First-principles data

We ran GGA-PBEsol on CrAs2 in Cmc21, no. 36 and found that its relative total energy (C2/m phase taken as zero) is 51.76 meV per atom.

We ran RPA@r2SCAN on MoReS4 in P-6m2 (remark: doubtful: it includes the strain energy of another functional's geometry) and found that its formation energy from the elements is -0.70 eV atom⁻¹.

When Ru4RhNi in P3m1, no. 156 is calculated with PET-OMat-S (machine-learned potential), the average volume per atom is 13.4 A^3/atom.

When Rh2CuAl4 in I4/mmm is calculated with r²SCAN (remark: doubtful: the cell is unstable against strain in DFT), the C11 is 134.6 GPa, the C12 is 183.4 GPa, the C13 is 88.68 GPa, the C33 is 252.4 GPa and the C44 is 88.65 GPa.

When MgRhF6 in P3, no. 143 is calculated with GGA-PBEsol, the average DOS within approximately ±0.4 eV of the Fermi level is 0.625 states/eV per atom, the spin polarization ratio near the Fermi energy is -46.96 %, the largest local spin magnetic moment μ_spin is 0.680 μB and the total-energy difference E − E(ordered R-3) is 58.74 meV per atom.

When Mn2FeAl2B2 in Cmmm is calculated with GGA-PBEsol, the formation energy from the elements is -0.49 eV atom⁻¹.

We ran GGA-PBEsol on Fr3Rb2AgSbP in R3m, no. 160 and found that its computed electronic band gap is 0.60 eV.

We ran revM06 on Mg2Hg3Se5 in I-4m2 (on the lattice of Mg2Hg3S5) and found that its strong-absorption onset (α = 10 μm⁻¹) is 3.637 eV, its R at 589 nm is 17.14 %, its real part of the complex refractive index at 589 nm is 2.413, its imaginary refractive index (589 nm) is 0.000, its real part of the complex refractive index at 193 nm is 2.514 and its imaginary refractive index (193 nm) is 1.099.

We ran LAK on Ni3Pt5Si4 in I-42m, no. 121 (75% unlike-species pairs, I-42m ordering) and found that its average DOS within approximately ±0.4 eV of the Fermi level is 0.376 states/eV per atom.

When NbWSe5 in P21/m (+0.8% biaxial strain in the (100) plane) is calculated with r2SCAN+rVV10, the average volume per atom is 22.2 A^3/atom.

When Mg4Sc6HfZr in I4/mmm, no. 139 ((001)-plane biaxial strain: -1%) is calculated with HISS, the average volume per atom is 23.6 A^3/atom.

When HgWF6 in R-3, no. 148 is calculated with HSE06+BSE, the exciton binding energy (lowest direct state) is 1.389 eV and the energy of the lowest optically active exciton is 0.516 eV.

When Ni5LiP in P4/mmm (+4.5% uniaxial strain along [110]) is calculated with r²SCAN, the average DOS within approximately ±0.2 eV of the Fermi level is 0.845 states/eV per atom, the spin polarization ratio near the Fermi energy is -55.52 %, the largest local spin magnetic moment μ_spin is 0.485 μB, the total energy per atom referenced to zero strain is 11.34 meV per atom and the σ (uniaxial, tension positive) is 6.627 GPa.

When FeNi9Zn2 in P4/mmm, no. 123 is calculated with GGA-PBEsol, the average volume per atom is 10.8 A^3/atom.

We ran DD-PBE0 on Cs2Li4UO6 in P-3m1 and found that its computed E_g (direct) is 5.375 eV.

When RbK4AgAs2 in R-3m, no. 166 is calculated with r2SCAN0, the computed E_g (direct) is 2.372 eV.